r2SCAN meta-GGA predicts that ordered K0.5Na0.5OsO3 [Imma] has a maximum local magnetic moment of 1.12 μB and a volume magnetization μ_0M of 0.00 T.
r2SCAN+U predicts that Cr2Li3O5 [C2/m] (remark: the magnetic order is undecided) has a maximum local magnetic moment of 2.14 μB, a volume magnetization μ_0M of 0.68 T, a Fermi-level spin polarization magnitude of 100 % and an energy of the lowest non-ferromagnetic order relative to the ferromagnetic state of 3 meV per magnetic atom.
r2SCAN meta-GGA gives CrPS [Pmn21] a maximum local magnetic moment of 2.77 μB, a volume magnetization μ_0M of 0.70 T and an energy of the lowest non-ferromagnetic order relative to the ferromagnetic state of 20 meV per magnetic atom.
r2SCAN meta-GGA predicts that Rb2Cu3ScF12 [P1] (remark: the magnetic order is undecided) has a maximum local magnetic moment of 1.07 μB, a volume magnetization μ_0M of 0.05 T, a Fermi-level spin polarization magnitude of 47 % and an energy of the lowest non-ferromagnetic order relative to the ferromagnetic state of -9 meV per magnetic atom.
r2SCAN+rVV10 gives NpCl4 [I41/amd] a maximum local magnetic moment of 2.87 μB, a volume magnetization μ_0M of 0.27 T and an energy of the lowest non-ferromagnetic order relative to the ferromagnetic state of 1 meV per magnetic atom.
r2SCAN meta-GGA predicts that BeEu2H6 [C2] has a maximum local magnetic moment of 6.60 μB, a volume magnetization μ_0M of 1.45 T, a Fermi-level spin polarization magnitude of 94 % and an energy of the lowest non-ferromagnetic order relative to the ferromagnetic state of 8 meV per magnetic atom.
r2SCAN meta-GGA gives Cl2Co2O [Fddd] a maximum local magnetic moment of 2.40 μB, a volume magnetization μ_0M of 0.00 T and an energy of the lowest non-ferromagnetic order relative to the ferromagnetic state of -94 meV per magnetic atom.
r2SCAN+U gives Rb2CuCrCl6 [P-3m1] a maximum local magnetic moment of 2.80 μB, a volume magnetization μ_0M of 0.00 T and an energy of the lowest non-ferromagnetic order relative to the ferromagnetic state of -1 meV per magnetic atom.
r2SCAN meta-GGA gives Au3GaMn5 [C2] a maximum local magnetic moment of 4.02 μB, a volume magnetization μ_0M of 0.00 T, a Fermi-level spin polarization magnitude of 0.0 % and an energy of the lowest non-ferromagnetic order relative to the ferromagnetic state of -307.1 meV per magnetic atom.
r2SCAN meta-GGA predicts that La2Lu2Ni3O9 [C2/m] has a maximum local magnetic moment of 1.61 μB, a volume magnetization μ_0M of 0.00 T and an energy of the lowest non-ferromagnetic order relative to the ferromagnetic state of -63.3 meV per magnetic atom.
r2SCAN+U predicts that Na4NiO6Ta [C2] (remark: the magnetic order is undecided) has a maximum local magnetic moment of 1.10 μB, a volume magnetization μ_0M of 0.00 T and an energy of the lowest non-ferromagnetic order relative to the ferromagnetic state of 0.0 meV per magnetic atom.
r2SCAN meta-GGA predicts that CoCrK2S4 [C2] (remark: the magnetic order is undecided) has a maximum local magnetic moment of 2.13 μB, a volume magnetization μ_0M of 0.00 T and an energy of the lowest non-ferromagnetic order relative to the ferromagnetic state of -103 meV per magnetic atom.
r2SCAN+U gives Cr3O5 [C2/c] a maximum local magnetic moment of 2.24 μB, a volume magnetization μ_0M of 1.18 T, a Fermi-level spin polarization magnitude of 100 % and an energy of the lowest non-ferromagnetic order relative to the ferromagnetic state of 14.6 meV per magnetic atom.
r2SCAN meta-GGA gives thiospinel Co2FeS4 (remark: the magnetic order is undecided) a maximum local magnetic moment of 3.01 μB and a volume magnetization μ_0M of 0.00 T.
r2SCAN+U gives Ba4Mn3O9 [P-6m2] a maximum local magnetic moment of 4.20 μB, a volume magnetization μ_0M of 0.00 T and an energy of the lowest non-ferromagnetic order relative to the ferromagnetic state of -60 meV per magnetic atom.
r2SCAN+U gives RuVO2F6 [P1] (remark: the magnetic order is undecided) a maximum local magnetic moment of 0.89 μB, a volume magnetization μ_0M of 0.03 T, a Fermi-level spin polarization magnitude of 65 % and an energy of the lowest non-ferromagnetic order relative to the ferromagnetic state of -65 meV per magnetic atom.
r2SCAN+U gives CaMn3O6 [R3] a maximum local magnetic moment of 4.04 μB, a volume magnetization μ_0M of 0.54 T and an energy of the lowest non-ferromagnetic order relative to the ferromagnetic state of -5 meV per magnetic atom.
r2SCAN meta-GGA predicts that K2CoO3 [Cmcm] has a maximum local magnetic moment of 2.75 μB, a volume magnetization μ_0M of 0.00 T and an energy of the lowest non-ferromagnetic order relative to the ferromagnetic state of -390 meV per magnetic atom.
r2SCAN+U predicts that spinel LiO4V2 has a maximum local magnetic moment of 1.21 μB, a volume magnetization μ_0M of 0.50 T and a Fermi-level spin polarization magnitude of 100 %.
r2SCAN meta-GGA gives BaCuNiO3 [P-1] (remark: the magnetic order is undecided) a maximum local magnetic moment of 0.72 μB, a volume magnetization μ_0M of 0.00 T, a Fermi-level spin polarization magnitude of 81 % and an energy of the lowest non-ferromagnetic order relative to the ferromagnetic state of -0.5 meV per magnetic atom.
r2SCAN meta-GGA predicts that A15-type GeV3 (remark: the magnetic order is undecided) has a maximum local magnetic moment of 0.12 μB, a volume magnetization μ_0M of 0.11 T, a Fermi-level spin polarization magnitude of 33 % and an energy of the lowest non-ferromagnetic order relative to the ferromagnetic state of 1 meV per magnetic atom.
r2SCAN meta-GGA gives Co3Mn5Sb4 [P-43m] a maximum local magnetic moment of 3.81 μB, a volume magnetization μ_0M of 1.16 T, a Fermi-level spin polarization magnitude of 50 % and an energy of the lowest non-ferromagnetic order relative to the ferromagnetic state of 33 meV per magnetic atom.
r2SCAN meta-GGA gives Cs2NiO2 [I4/mmm] a maximum local magnetic moment of 1.27 μB, a volume magnetization μ_0M of 0.00 T and an energy of the lowest non-ferromagnetic order relative to the ferromagnetic state of -5 meV per magnetic atom.
r2SCAN+U predicts that Mn2O6U [P-31m] has a maximum local magnetic moment of 3.63 μB, a volume magnetization μ_0M of 0.91 T, a Fermi-level spin polarization magnitude of 100 % and an energy of the lowest non-ferromagnetic order relative to the ferromagnetic state of 12.8 meV per magnetic atom.